germanium telluride (GeTe), free-standing 2D crystal / optB88-vdW (remark: without LO-TO splitting) / highest phonon wavenumber at q = 0 (without LO–TO splitting): 182 1/cm
SnGe4Si in #156 / MACE-MPA-0 (machine-learned potential) (remark: without LO-TO splitting) / highest phonon wavenumber at q = 0 (without LO–TO splitting): 323 1/cm
TaWMo2P4 in #25 / DFT-PBE (remark: without LO-TO splitting) / highest phonon wavenumber at q = 0 (without LO–TO splitting): 430 1/cm
TiSi3C4 in #156 / GFN1-xTB (tight binding) (remark: without LO-TO splitting) / highest phonon wavenumber at q = 0 (without LO–TO splitting): 779 1/cm
SnSi3C4 in #215 / DFT-PBEsol (remark: without LO-TO splitting) / highest phonon wavenumber at q = 0 (without LO–TO splitting): 782 1/cm
Lu2AlAs3 in #187 / PET-OMat-S (machine-learned potential) (remark: without LO-TO splitting) / highest phonon wavenumber at q = 0 (without LO–TO splitting): 281 1/cm
VF2 in P42/mnm / DFT-PBE (remark: without LO-TO splitting) / highest phonon wavenumber at q = 0 (without LO–TO splitting): 455 1/cm
BST50 (BaSrTi2O6) in #123, [001] axis strained uniaxially by +0.75% / DFT-PBE (remark: without LO-TO splitting) / highest phonon wavenumber at q = 0 (without LO–TO splitting): 665 1/cm